At the PBEsol on r2SCAN geometries level, interstitial Ni in HfN (Fm-3m) (remark: not checked against measurements; it pushes an atom of N off its site) shows a solution energy (against bulk Ni) of 6.45 eV. At the RPBE on rescaled r2SCAN geometries level, F trapped at a vacancy of Zr in ZrN (Fm-3m) (F next to 3 Zr and 4 N, including the vacancy's formation, F taken from F2 gas, removed Zr referred to the pure element) (remark: not checked against measurements) shows a solution energy (without zero-point energy) of 1.37 eV and a solution energy (with zero-point energy from r2SCAN) of 1.42 eV. According to PBE0-D3(BJ) on r2SCAN+rVV10 geometries, one Ar atom in amorphous Si-O-C network in which 9% of the atoms are C and none are H (model stoichiometry Si42C10O64) (at one cell's lowest site, centred 3.41 Å from the nearest atom of the undisturbed glass, closest contact Ar to O 3.42 Å) (remark: not checked against measurements; the glass is a bond-switching model) has a solution energy (from the free gas, negative if bound) of -0.24 eV. At the DFT-r2SCAN level, the oxygen interstitial in N1 Ta1 (P-62m, hexagonal) (most stable site, O next to 4 Ta and 6 N, O taken from H2O with release of H2) (remark: not checked against measurements) shows a solution energy (without zero-point energy) of 0.13 eV and a solution energy (with zero-point energy) of -0.05 eV. At the optB86b-vdW on r2SCAN geometries level, Ta on Si's site in WSi2 (I4/mmm) (rich limits set by the pure elements or spontaneous vacancies, ignoring other compounds) (remark: not checked against measurements; may not be converged with the cell's size) shows a solution energy (W-rich, Ta from bulk Ta) of 2.01 eV and a solution energy (Si-rich, Ta from bulk Ta) of 2.47 eV. At the r2SCAN+rVV10 on rescaled r2SCAN geometries level, the chlorine interstitial in Al1 Ir1 (Pm-3m, cubic) (most stable site, Cl next to 2 Al and 2 Ir, Cl taken from Cl2 gas) (remark: not checked against measurements; the real crystal is probably full of vacancies, unlike this ideal one; the small cell strains the interstitial, raising its energy) shows a solution energy (without zero-point energy) of 8.42 eV and a solution energy (with zero-point energy from r2SCAN) of 8.48 eV. At the optB86b-vdW on r2SCAN geometries level, interstitial Au in TiN (Fm-3m) (remark: not checked against measurements; it pushes an atom of N off its site) shows a solution energy (against bulk Au) of 11.94 eV. According to PBEsol on r2SCAN geometries, Co on Ir's site in Ir (Fm-3m) (remark: not checked against measurements) has a solution energy (against bulk Co) of 0.00 eV. At the rev-vdW-DF2 on r2SCAN+rVV10 geometries level, one H2O molecule in silicon-rich a-SiN:H ([H] = 13 at.%, cell composition Si52N56H16) (at one cell's lowest site, centred 2.13 Å from the nearest atom of the undisturbed glass, closest contact H to H 1.71 Å) (remark: not checked against measurements; the glass is a bond-switching model; for the intact gas, which may also react with the glass) shows a solution energy (from the free gas, negative if bound) of -0.68 eV. According to PBEsol on r2SCAN geometries, an extra Cu atom in amorphous WO3 (charge +1, Fermi level at mid-gap, mean over cells' lowest sites) (remark: not checked against measurements; a learned potential made the glass; the glass settled further in some cells) has a solution energy (against bulk Cu) of -1.11 eV and a solution energy (against a free Cu atom) of -5.19 eV. At the PBEsol on r2SCAN geometries level, interstitial K in amorphous Ta36Si14N50 (relaxed from the largest voids, mean over sites) (remark: not checked against measurements; a learned potential made the glass; the glass settled further at some sites) shows a solution energy (against bulk K) of 0.85 eV. At the r2SCAN+rVV10 on rescaled r2SCAN geometries level, He bound to the Ru vacancy in Al1 Ru1 (Pm-3m, cubic) (He next to 8 Al and 6 Ru, including the vacancy's formation, He taken from He gas, removed Ru referred to the pure element) (remark: not checked against measurements) shows a solution energy (without zero-point energy) of 3.42 eV and a solution energy (with zero-point energy from r2SCAN) of 3.50 eV. At the DFT-r2SCAN level, interstitial Si in amorphous Ta50Si20N30 (relaxed from the largest voids, mean over sites) (remark: not checked against measurements; a learned potential made the glass; the glass settled further at some sites) shows a solution energy (against bulk Si) of 0.68 eV. According to HSE06 on r2SCAN geometries, an extra Li atom in amorphous Si3N4 (charge +1, Fermi level at mid-gap, mean over cells' lowest sites) (remark: not checked against measurements; a learned potential made the glass; the guest binds to a flaw of the glass in some cells; the glass settled further in some cells) has a solution energy (against a free Li atom) of -3.12 eV. At the DFT-r2SCAN level, H bound to the Nb vacancy in C1 Nb1 (Fm-3m, cubic) (H next to 1 C, including the vacancy's formation, H taken from H2 gas, removed Nb referred to the pure element) (remark: not checked against measurements; the defect's cell may have distorted, which slightly raises its energy) shows a solution energy (without zero-point energy) of 4.55 eV and a solution energy (with zero-point energy) of 4.66 eV. According to DD-PBE0 on r2SCAN geometries, an extra Cu atom in hydrogenated amorphous silicon carbonitride (SiCN:H) with 39% H (charge +1, Fermi level at mid-gap, mean over cells' lowest sites) (remark: not checked against measurements; the glass is a bond-switching model; the glass settled further in some cells) has a solution energy (against a free Cu atom) of -1.44 eV.